Simulation summary

| formula | system | theory | remark | q(EF = E_VBM), a-In2O3 [e] | most stable charge state when EF lies at the CBM of a-In2O3 [e] |
|---|---|---|---|---|---|
| near-interface oxygen vacancy in the a-HfO2/a-In2O3 stack with 2 La substituted for 2 Hf next to the vacancy | 1.0 Å deep in a-HfO2, measured from interface 1 | TASK | one site in one model; shallow levels aren't counted | 2 | 0.00 |